When SbS2 (P2_1, no. 4) is calculated with AMSET without the carriers' screening of phonons (r2SCAN's bands fitted to HSE06's, with spin-orbit coupling), the n-type carrier mobility at 600 K computed with AMSET is 16 cm²/(V s), the n-type PF_max at 600 K calculated with AMSET is 14.6 μW/(cm K²), the Seebeck coefficient calculated with AMSET at 600 K and an electron concentration of 10¹⁹ cm⁻³ is -426 μV K⁻¹, the ZT at optimal n-type doping (T = 600 K, assumed κ_L) is 0.60, the AMSET-calculated n-type mobility at 600 K along the axis with the second-highest mobility is 10 cm²/(V s) and the electron POP scattering rate at 600 K (undoped crystal) is 189.2 per ps.

When Mg3In2Se6 (R-3m) (temperature: 600, bands: hse06, carriers: electrons, doping: 19) is calculated with AMSET without the carriers' screening of phonons (r2SCAN's bands fitted to HSE06's, with spin-orbit coupling), the n-type carrier mobility at 600 K computed with AMSET is 57 cm²/(V s), the AMSET-calculated n-type mobility at 600 K along the axis with the second-highest mobility is 65 cm²/(V s), the relative contribution of polar optical phonons to electron scattering in the pure crystal at 600 K is 98 %, the electron POP scattering rate at 600 K (undoped crystal) is 154.8 per ps, the μ_n from AMSET at 600 K and 10¹⁹ electrons/cm³ is 47 cm²/(V s) and the n-type electrical conductivity from AMSET at a carrier density of 10¹⁹ cm⁻³ and T = 600 K is 75 S/cm.

We ran AMSET without the carriers' screening of phonons (r2SCAN's bands fitted to HSE06's, with spin-orbit coupling) on Sc3InS6 (R3) and found that its n-type carrier mobility at 600 K computed with AMSET is 6 cm²/(V s), its n-type PF_max at 600 K calculated with AMSET is 9.2 μW/(cm K²), its Seebeck coefficient calculated with AMSET at 600 K and an electron concentration of 10¹⁹ cm⁻³ is -469 μV K⁻¹, its ZT at optimal n-type doping (T = 600 K, assumed κ_L) is 0.43, its AMSET-calculated n-type mobility at 600 K along the axis with the second-highest mobility is 7 cm²/(V s) and its electron POP scattering rate at 600 K (undoped crystal) is 280.9 per ps.

When Ga2TeSe2 (I41md) is calculated with AMSET without the carriers' screening of phonons (r2SCAN's bands fitted to HSE06's, with spin-orbit coupling), the n-type carrier mobility at 600 K computed with AMSET is 34 cm²/(V s), the n-type PF_max at 600 K calculated with AMSET is 18.1 μW/(cm K²), the Seebeck coefficient calculated with AMSET at 600 K and an electron concentration of 10¹⁹ cm⁻³ is -394 μV K⁻¹, the ZT at optimal n-type doping (T = 600 K, assumed κ_L) is 0.73, the AMSET-calculated n-type mobility at 600 K along the axis with the second-highest mobility is 33 cm²/(V s) and the electron POP scattering rate at 600 K (undoped crystal) is 112.2 per ps.

When MgAg2SiTe4 (I-4, no. 82) (temperature: 600, bands: hse06, carriers: electrons, doping: 19) is calculated with AMSET without the carriers' screening of phonons (r2SCAN's bands fitted to HSE06's, with spin-orbit coupling), the n-type carrier mobility at 600 K computed with AMSET is 80 cm²/(V s), the AMSET-calculated n-type mobility at 600 K along the axis with the second-highest mobility is 83 cm²/(V s), the relative contribution of polar optical phonons to electron scattering in the pure crystal at 600 K is 88 %, the electron POP scattering rate at 600 K (undoped crystal) is 60.2 per ps, the μ_n from AMSET at 600 K and 10¹⁹ electrons/cm³ is 54 cm²/(V s) and the n-type electrical conductivity from AMSET at a carrier density of 10¹⁹ cm⁻³ and T = 600 K is 87 S/cm.

We ran AMSET without the carriers' screening of phonons (r2SCAN's bands fitted to HSE06's, with spin-orbit coupling) on InCd2LiTe4 (I-42m, no. 121) and found that its n-type carrier mobility at 600 K computed with AMSET is 108 cm²/(V s), its n-type PF_max at 600 K calculated with AMSET is 3.7 μW/(cm K²), its Seebeck coefficient calculated with AMSET at 600 K and an electron concentration of 10¹⁹ cm⁻³ is -170 μV K⁻¹, its ZT at optimal n-type doping (T = 600 K, assumed κ_L) is 0.19, its AMSET-calculated n-type mobility at 600 K along the axis with the second-highest mobility is 109 cm²/(V s) and its electron POP scattering rate at 600 K (undoped crystal) is 83.4 per ps.

We ran AMSET without the carriers' screening of phonons (r2SCAN's bands fitted to HSE06's, with spin-orbit coupling) on As2S3 (Pnma, no. 62) and found that its n-type carrier mobility at 600 K computed with AMSET is 17 cm²/(V s), its Seebeck coefficient calculated with AMSET at 600 K and an electron concentration of 10¹⁹ cm⁻³ is -385 μV K⁻¹, its AMSET-calculated n-type mobility at 600 K along the axis with the second-highest mobility is 6 cm²/(V s), its electron POP scattering rate at 600 K (undoped crystal) is 248.2 per ps, its relative contribution of polar optical phonons to electron scattering in the pure crystal at 600 K is 91 % and its n-type electrical conductivity from AMSET at a carrier density of 10¹⁹ cm⁻³ and T = 600 K is 26 S/cm.

We ran AMSET without the carriers' screening of phonons (r2SCAN's bands fitted to HSE06's, with spin-orbit coupling) on AlAg2BSe4 (I-4, no. 82) and found that its n-type carrier mobility at 600 K computed with AMSET is 133 cm²/(V s), its Seebeck coefficient calculated with AMSET at 600 K and an electron concentration of 10¹⁹ cm⁻³ is -175 μV K⁻¹, its AMSET-calculated n-type mobility at 600 K along the axis with the second-highest mobility is 126 cm²/(V s), its electron POP scattering rate at 600 K (undoped crystal) is 65.1 per ps, its relative contribution of polar optical phonons to electron scattering in the pure crystal at 600 K is 90 % and its n-type electrical conductivity from AMSET at a carrier density of 10¹⁹ cm⁻³ and T = 600 K is 158 S/cm.

We ran AMSET without the carriers' screening of phonons (r2SCAN's bands fitted to HSE06's, with spin-orbit coupling) on chalcopyrite AgAlS2 (I-42d) and found that its n-type carrier mobility at 600 K computed with AMSET is 70 cm²/(V s), its n-type PF_max at 600 K calculated with AMSET is 4.0 μW/(cm K²), its Seebeck coefficient calculated with AMSET at 600 K and an electron concentration of 10¹⁹ cm⁻³ is -209 μV K⁻¹, its ZT at optimal n-type doping (T = 600 K, assumed κ_L) is 0.20, its AMSET-calculated n-type mobility at 600 K along the axis with the second-highest mobility is 67 cm²/(V s) and its electron POP scattering rate at 600 K (undoped crystal) is 89.7 per ps.

When HfH2S (P-3m1, no. 164) (temperature: 600, bands: hse06, carriers: electrons, doping: 19) is calculated with AMSET without the carriers' screening of phonons (r2SCAN's bands fitted to HSE06's, with spin-orbit coupling), the n-type carrier mobility at 600 K computed with AMSET is 8 cm²/(V s), the AMSET-calculated n-type mobility at 600 K along the axis with the second-highest mobility is 9 cm²/(V s), the relative contribution of polar optical phonons to electron scattering in the pure crystal at 600 K is 73 %, the electron POP scattering rate at 600 K (undoped crystal) is 76.0 per ps, the μ_n from AMSET at 600 K and 10¹⁹ electrons/cm³ is 6 cm²/(V s) and the n-type electrical conductivity from AMSET at a carrier density of 10¹⁹ cm⁻³ and T = 600 K is 10 S/cm.

We ran AMSET without the carriers' screening of phonons (r2SCAN's bands fitted to HSE06's, with spin-orbit coupling) on GaCuSiSe4 (I-4, no. 82) and found that its n-type carrier mobility at 600 K computed with AMSET is 105 cm²/(V s), its n-type PF_max at 600 K calculated with AMSET is 8.7 μW/(cm K²), its Seebeck coefficient calculated with AMSET at 600 K and an electron concentration of 10¹⁹ cm⁻³ is -233 μV K⁻¹, its ZT at optimal n-type doping (T = 600 K, assumed κ_L) is 0.34, its AMSET-calculated n-type mobility at 600 K along the axis with the second-highest mobility is 128 cm²/(V s) and its electron POP scattering rate at 600 K (undoped crystal) is 56.6 per ps.

We ran AMSET without the carriers' screening of phonons (r2SCAN's bands fitted to HSE06's, with spin-orbit coupling) on Cd2ZnS3 (Cmc21) (temperature: 600, bands: hse06, carriers: electrons, doping: 19) and found that its n-type carrier mobility at 600 K computed with AMSET is 79 cm²/(V s), its AMSET-calculated n-type mobility at 600 K along the axis with the second-highest mobility is 80 cm²/(V s), its relative contribution of polar optical phonons to electron scattering in the pure crystal at 600 K is 95 %, its electron POP scattering rate at 600 K (undoped crystal) is 104.8 per ps, its μ_n from AMSET at 600 K and 10¹⁹ electrons/cm³ is 60 cm²/(V s) and its n-type electrical conductivity from AMSET at a carrier density of 10¹⁹ cm⁻³ and T = 600 K is 97 S/cm.

We ran AMSET, without screening, in r2SCAN with spin-orbit coupling on aragonite-type LaBO3 (temperature: 600, carriers: electrons, doping: 19) and found that its n-type carrier mobility at 600 K computed with AMSET is 0.0 cm²/(V s), its Seebeck coefficient calculated with AMSET at 600 K and an electron concentration of 10¹⁹ cm⁻³ is -655 μV K⁻¹ and its n-type PF_max at 600 K calculated with AMSET is 0.3 μW/(cm K²).

When ZnBa2N2 (I4/mmm, no. 139) is calculated with AMSET without the carriers' screening of phonons (r2SCAN's bands fitted to HSE06's, with spin-orbit coupling), the n-type carrier mobility at 600 K computed with AMSET is 6 cm²/(V s), the n-type PF_max at 600 K calculated with AMSET is 6.9 μW/(cm K²), the Seebeck coefficient calculated with AMSET at 600 K and an electron concentration of 10¹⁹ cm⁻³ is -410 μV K⁻¹, the ZT at optimal n-type doping (T = 600 K, assumed κ_L) is 0.29, the AMSET-calculated n-type mobility at 600 K along the axis with the second-highest mobility is 4 cm²/(V s) and the electron POP scattering rate at 600 K (undoped crystal) is 393.5 per ps.

We ran AMSET without the carriers' screening of phonons (r2SCAN's bands fitted to HSE06's, with spin-orbit coupling) on SnIn2ZnP4 (I-42m, no. 121) and found that its n-type carrier mobility at 600 K computed with AMSET is 621 cm²/(V s), its n-type PF_max at 600 K calculated with AMSET is 10.1 μW/(cm K²), its Seebeck coefficient calculated with AMSET at 600 K and an electron concentration of 10¹⁹ cm⁻³ is -142 μV K⁻¹, its ZT at optimal n-type doping (T = 600 K, assumed κ_L) is 0.43, its AMSET-calculated n-type mobility at 600 K along the axis with the second-highest mobility is 621 cm²/(V s) and its electron POP scattering rate at 600 K (undoped crystal) is 20.9 per ps.

When InScS3 (Cmc2_1, no. 36) is calculated with AMSET without the carriers' screening of phonons (r2SCAN's bands fitted to HSE06's, with spin-orbit coupling), the n-type carrier mobility at 600 K computed with AMSET is 5 cm²/(V s), the n-type PF_max at 600 K calculated with AMSET is 9.7 μW/(cm K²), the Seebeck coefficient calculated with AMSET at 600 K and an electron concentration of 10¹⁹ cm⁻³ is -494 μV K⁻¹, the ZT at optimal n-type doping (T = 600 K, assumed κ_L) is 0.46, the AMSET-calculated n-type mobility at 600 K along the axis with the second-highest mobility is 7 cm²/(V s) and the electron POP scattering rate at 600 K (undoped crystal) is 291.9 per ps.

When Zn2HgSe3 (Imm2, no. 44) (temperature: 600, bands: hse06, carriers: electrons, doping: 19) is calculated with AMSET without the carriers' screening of phonons (r2SCAN's bands fitted to HSE06's, with spin-orbit coupling), the n-type carrier mobility at 600 K computed with AMSET is 162 cm²/(V s), the AMSET-calculated n-type mobility at 600 K along the axis with the second-highest mobility is 162 cm²/(V s), the relative contribution of polar optical phonons to electron scattering in the pure crystal at 600 K is 98 %, the electron POP scattering rate at 600 K (undoped crystal) is 89.0 per ps, the μ_n from AMSET at 600 K and 10¹⁹ electrons/cm³ is 130 cm²/(V s) and the n-type electrical conductivity from AMSET at a carrier density of 10¹⁹ cm⁻³ and T = 600 K is 208 S/cm.

We ran AMSET without the carriers' screening of phonons (r2SCAN's bands fitted to HSE06's, with spin-orbit coupling) on chalcopyrite GaCuS2 (temperature: 600, bands: hse06, carriers: electrons, doping: 19) and found that its n-type carrier mobility at 600 K computed with AMSET is 156 cm²/(V s), its AMSET-calculated n-type mobility at 600 K along the axis with the second-highest mobility is 152 cm²/(V s), its relative contribution of polar optical phonons to electron scattering in the pure crystal at 600 K is 92 %, its electron POP scattering rate at 600 K (undoped crystal) is 46.2 per ps, its μ_n from AMSET at 600 K and 10¹⁹ electrons/cm³ is 101 cm²/(V s) and its n-type electrical conductivity from AMSET at a carrier density of 10¹⁹ cm⁻³ and T = 600 K is 162 S/cm.

When zinc-blende CdTe (F-43m) is calculated with AMSET without the carriers' screening of phonons (r2SCAN's bands fitted to HSE06's, with spin-orbit coupling), the n-type carrier mobility at 600 K computed with AMSET is 243 cm²/(V s), the n-type PF_max at 600 K calculated with AMSET is 4.4 μW/(cm K²), the Seebeck coefficient calculated with AMSET at 600 K and an electron concentration of 10¹⁹ cm⁻³ is -127 μV K⁻¹, the ZT at optimal n-type doping (T = 600 K, assumed κ_L) is 0.22, the AMSET-calculated n-type mobility at 600 K along the axis with the second-highest mobility is 243 cm²/(V s) and the electron POP scattering rate at 600 K (undoped crystal) is 60.2 per ps.

We ran AMSET without the carriers' screening of phonons (r2SCAN's bands fitted to HSE06's, with spin-orbit coupling) on GaCdSbS (R3m, no. 160) and found that its n-type carrier mobility at 600 K computed with AMSET is 214 cm²/(V s), its n-type PF_max at 600 K calculated with AMSET is 7.4 μW/(cm K²), its Seebeck coefficient calculated with AMSET at 600 K and an electron concentration of 10¹⁹ cm⁻³ is -174 μV K⁻¹, its ZT at optimal n-type doping (T = 600 K, assumed κ_L) is 0.34, its AMSET-calculated n-type mobility at 600 K along the axis with the second-highest mobility is 188 cm²/(V s) and its electron POP scattering rate at 600 K (undoped crystal) is 43.8 per ps.

When ordered Mg0.5Cd0.5GeP2 (I-4, no. 82) (temperature: 600, carriers: electrons, doping: 19) is calculated with AMSET, without screening, in r2SCAN with spin-orbit coupling, the n-type carrier mobility at 600 K computed with AMSET is 92 cm²/(V s), the Seebeck coefficient calculated with AMSET at 600 K and an electron concentration of 10¹⁹ cm⁻³ is -429 μV K⁻¹ and the n-type PF_max at 600 K calculated with AMSET is 49.9 μW/(cm K²).

We ran AMSET without the carriers' screening of phonons (r2SCAN's bands fitted to HSE06's, with spin-orbit coupling) on AlMg2AgSe4 (I-42m, no. 121) and found that its n-type carrier mobility at 600 K computed with AMSET is 85 cm²/(V s), its n-type PF_max at 600 K calculated with AMSET is 3.7 μW/(cm K²), its Seebeck coefficient calculated with AMSET at 600 K and an electron concentration of 10¹⁹ cm⁻³ is -187 μV K⁻¹, its ZT at optimal n-type doping (T = 600 K, assumed κ_L) is 0.19, its AMSET-calculated n-type mobility at 600 K along the axis with the second-highest mobility is 83 cm²/(V s) and its electron POP scattering rate at 600 K (undoped crystal) is 95.5 per ps.

When ScBiSe3 (P2_1/m, no. 11) is calculated with AMSET without the carriers' screening of phonons (r2SCAN's bands fitted to HSE06's, with spin-orbit coupling), the n-type carrier mobility at 600 K computed with AMSET is 14 cm²/(V s), the n-type PF_max at 600 K calculated with AMSET is 3.6 μW/(cm K²), the Seebeck coefficient calculated with AMSET at 600 K and an electron concentration of 10¹⁹ cm⁻³ is -319 μV K⁻¹, the ZT at optimal n-type doping (T = 600 K, assumed κ_L) is 0.19, the AMSET-calculated n-type mobility at 600 K along the axis with the second-highest mobility is 18 cm²/(V s) and the electron POP scattering rate at 600 K (undoped crystal) is 225.4 per ps.

We ran AMSET without the carriers' screening of phonons (r2SCAN's bands fitted to HSE06's, with spin-orbit coupling) on HgCu2SiTeS3 (Cm, no. 8) and found that its n-type carrier mobility at 600 K computed with AMSET is 68 cm²/(V s), its n-type PF_max at 600 K calculated with AMSET is 7.3 μW/(cm K²), its Seebeck coefficient calculated with AMSET at 600 K and an electron concentration of 10¹⁹ cm⁻³ is -235 μV K⁻¹, its ZT at optimal n-type doping (T = 600 K, assumed κ_L) is 0.31, its AMSET-calculated n-type mobility at 600 K along the axis with the second-highest mobility is 69 cm²/(V s) and its electron POP scattering rate at 600 K (undoped crystal) is 99.8 per ps.

When BiGa2S4 (P4/nnc) is calculated with AMSET without the carriers' screening of phonons (r2SCAN's bands fitted to HSE06's, with spin-orbit coupling), the n-type carrier mobility at 600 K computed with AMSET is 1 cm²/(V s), the n-type PF_max at 600 K calculated with AMSET is 1.1 μW/(cm K²), the Seebeck coefficient calculated with AMSET at 600 K and an electron concentration of 10¹⁹ cm⁻³ is -480 μV K⁻¹, the ZT at optimal n-type doping (T = 600 K, assumed κ_L) is 0.06, the AMSET-calculated n-type mobility at 600 K along the axis with the second-highest mobility is 1 cm²/(V s) and the electron POP scattering rate at 600 K (undoped crystal) is 416.8 per ps.

When K4ZnF6 (R-3c) is calculated with AMSET without the carriers' screening of phonons (r2SCAN's bands fitted to HSE06's, with spin-orbit coupling), the n-type carrier mobility at 600 K computed with AMSET is 4 cm²/(V s), the n-type PF_max at 600 K calculated with AMSET is 0.9 μW/(cm K²), the Seebeck coefficient calculated with AMSET at 600 K and an electron concentration of 10¹⁹ cm⁻³ is -298 μV K⁻¹, the ZT at optimal n-type doping (T = 600 K, assumed κ_L) is 0.05, the AMSET-calculated n-type mobility at 600 K along the axis with the second-highest mobility is 4 cm²/(V s) and the electron POP scattering rate at 600 K (undoped crystal) is 831.0 per ps.

We ran AMSET without the carriers' screening of phonons (r2SCAN's bands fitted to HSE06's, with spin-orbit coupling) on ScCuBa2O4 (P4/mmm, no. 123) and found that its n-type carrier mobility at 600 K computed with AMSET is 2 cm²/(V s), its n-type PF_max at 600 K calculated with AMSET is 3.1 μW/(cm K²), its Seebeck coefficient calculated with AMSET at 600 K and an electron concentration of 10¹⁹ cm⁻³ is -471 μV K⁻¹, its ZT at optimal n-type doping (T = 600 K, assumed κ_L) is 0.16, its AMSET-calculated n-type mobility at 600 K along the axis with the second-highest mobility is 2 cm²/(V s) and its electron POP scattering rate at 600 K (undoped crystal) is 615.3 per ps.

We ran AMSET without the carriers' screening of phonons (r2SCAN's bands fitted to HSE06's, with spin-orbit coupling) on Mg5Te4S (I-4) (temperature: 600, bands: hse06, carriers: electrons, doping: 19) and found that its n-type carrier mobility at 600 K computed with AMSET is 74 cm²/(V s), its AMSET-calculated n-type mobility at 600 K along the axis with the second-highest mobility is 74 cm²/(V s), its relative contribution of polar optical phonons to electron scattering in the pure crystal at 600 K is 95 %, its electron POP scattering rate at 600 K (undoped crystal) is 102.8 per ps, its μ_n from AMSET at 600 K and 10¹⁹ electrons/cm³ is 53 cm²/(V s) and its n-type electrical conductivity from AMSET at a carrier density of 10¹⁹ cm⁻³ and T = 600 K is 85 S/cm.

When BeCu2GeS4 (I-4, no. 82) (temperature: 600, bands: hse06, carriers: electrons, doping: 19) is calculated with AMSET without the carriers' screening of phonons (r2SCAN's bands fitted to HSE06's, with spin-orbit coupling), the n-type carrier mobility at 600 K computed with AMSET is 48 cm²/(V s), the AMSET-calculated n-type mobility at 600 K along the axis with the second-highest mobility is 51 cm²/(V s), the relative contribution of polar optical phonons to electron scattering in the pure crystal at 600 K is 86 %, the electron POP scattering rate at 600 K (undoped crystal) is 55.3 per ps, the μ_n from AMSET at 600 K and 10¹⁹ electrons/cm³ is 32 cm²/(V s) and the n-type electrical conductivity from AMSET at a carrier density of 10¹⁹ cm⁻³ and T = 600 K is 52 S/cm.

We ran AMSET without the carriers' screening of phonons (r2SCAN's bands fitted to HSE06's, with spin-orbit coupling) on YKTe2 (R-3m, no. 166) and found that its n-type carrier mobility at 600 K computed with AMSET is 12 cm²/(V s), its n-type PF_max at 600 K calculated with AMSET is 10.8 μW/(cm K²), its Seebeck coefficient calculated with AMSET at 600 K and an electron concentration of 10¹⁹ cm⁻³ is -423 μV K⁻¹, its ZT at optimal n-type doping (T = 600 K, assumed κ_L) is 0.46, its AMSET-calculated n-type mobility at 600 K along the axis with the second-highest mobility is 15 cm²/(V s) and its electron POP scattering rate at 600 K (undoped crystal) is 279.6 per ps.

We ran AMSET without the carriers' screening of phonons (r2SCAN's bands fitted to HSE06's, with spin-orbit coupling) on Al2SrSiO3N2 (P2_12_12_1, no. 19) and found that its n-type carrier mobility at 600 K computed with AMSET is 11 cm²/(V s), its n-type PF_max at 600 K calculated with AMSET is 1.5 μW/(cm K²), its Seebeck coefficient calculated with AMSET at 600 K and an electron concentration of 10¹⁹ cm⁻³ is -252 μV K⁻¹, its ZT at optimal n-type doping (T = 600 K, assumed κ_L) is 0.08, its AMSET-calculated n-type mobility at 600 K along the axis with the second-highest mobility is 11 cm²/(V s) and its electron POP scattering rate at 600 K (undoped crystal) is 394.2 per ps.

When Sc2Se2S (C2/m, no. 12) is calculated with AMSET without the carriers' screening of phonons (r2SCAN's bands fitted to HSE06's, with spin-orbit coupling), the n-type carrier mobility at 600 K computed with AMSET is 19 cm²/(V s), the n-type PF_max at 600 K calculated with AMSET is 12.1 μW/(cm K²), the Seebeck coefficient calculated with AMSET at 600 K and an electron concentration of 10¹⁹ cm⁻³ is -388 μV K⁻¹, the ZT at optimal n-type doping (T = 600 K, assumed κ_L) is 0.50, the AMSET-calculated n-type mobility at 600 K along the axis with the second-highest mobility is 19 cm²/(V s) and the electron POP scattering rate at 600 K (undoped crystal) is 198.2 per ps.